formula, space group, system, functional, remark, work function [eV]
Au2BiSr2, -, "(110) slab, slab thickness of about 14 Å, indexed in the ordered cell, Sr atoms nearest the surface replaced with La", HSE, doubtful, 2.8
Ru2Ni2Cu3, R3m, "(11-20) surface, 6.4 Å film", GGA-PBEsol, -, 4.6
hexagonal AuBiSr(11-20) slab, P-6m2, 9.5 Å thick film, HLE17, -, 3.9
VPd, P4/nmm, "(001) surface, 11.9 Å film", optB86b-vdW, -, 5.1
D024 Pd3Zr(0001) slab, P63/mmc, 6.9 Å thick film, GGA-PBEsol, -, 4.8
La2NiAl4Ge2, I4/mmm, "(100) surface, 6.3 Å film", HISS+SOC, -, 3.7
tetragonal Al2Co3Nb(110) slab, P4/mmm, 7.8 Å thick film, v2-sregTM, -, 4.6
cubic CdLi2Sb(110) slab, Fm-3m, 7.1 Å thick film, GGA-PBEsol, -, 3.9
tetragonal CuSr2(101) slab, I4/mcm, 5.1 Å thick film, GGA-PBEsol, -, 2.5
Sc6PAs5, C2/m, "(010) surface, 5.7 Å film", r²SCAN, -, 4.3
hexagonal Al3Co2Hf3Rh(10-10) slab, P-62m, 5.9 Å thick film, r²SCAN, -, 3.7
rhombohedral Cu3Pd3Pt(10-11) slab, R-3, 11.0 Å thick film, GGA-PBEsol, -, 5.0
La3Bi2Te, Immm, "(001) surface, 13.8 Å film", r2SCAN+D3(BJ)-ATM+SOC, -, 3.3
MgLaNi2As2, P-3m1, "(10-10) surface, 10.7 Å film", r2SCAN+rVV10, -, 4.6
tetragonal Au3Hf2(100) slab, P4/nmm, 5.3 Å thick film, r2SCAN+SOC, -, 4.1
tetragonal AuPdSi2Sr(100) slab, I-4m2, 4.3 Å thick film, HSE, doubtful, 3.7
PtSn4-type IrSn4(010) slab, -, 5.7 Å thick film, GGA-PBEsol, -, 4.2
orthorhombic ordered TiNiGe0.5Si0.5(010) slab, Pmc21, 21.1 Å thick film, vdW-DF-cx, -, 3.7
hexagonal PdSiZr(10-10) slab, P-62m, 5.7 Å thick film, r2SCAN+SOC, -, 3.3
tetragonal FePd4(110) slab, I4/m, 4.3 Å thick film, optPBE-vdW, -, 5.0
MnFeB2, Amm2, "(010) surface, 5.8 Å film", HISS, doubtful, 4.1
Mg4ZrZn5, P4/mmm, "(110) surface, 6.8 Å film", WC, -, 4.0
monoclinic S6Se4Sn3Ti2, C2/m, "free-standing 2D crystal, 1 ML", DFT-LDA, doubtful, 6.2
cubic AlFeMnNb(110) slab, F-43m, 4.2 Å thick film, HSE, doubtful, 4.4
MgMnPtRh, -, "(110) slab, thickness ~9 Å, Cd replacing the outermost Mg atoms", MGGAC, -, 4.5
cubic MgZn2Zr(110) slab, Fm-3m, 6.9 Å thick film, HSE, -, 4.5
rhombohedral MgOSc2(11-20) slab, R3m, 6.4 Å thick film, GGA-PBEsol, -, 3.1
monoclinic ordered AgBr0.5Cl1.5, Pm, "free-standing 2D crystal, 3-layer slab", HSE06+D3(BJ), doubtful, 7.2
YScTe, P4/nmm, "(100) surface, 10.5 Å film", GGA-PBEsol, -, 3.3
tetragonal MoN2W2Zr(110) slab, P4mm, 4.3 Å thick film, HSE12+SOC, -, 3.9
hexagonal AlSr(10-10) slab, P63/mmc, 3.9 Å thick film, GGA-PBEsol, -, 3.1
CV3, -, "(100) slab, thickness ~8 Å, Nb replacing the outermost V atoms", GGA-PBEsol, -, 4.6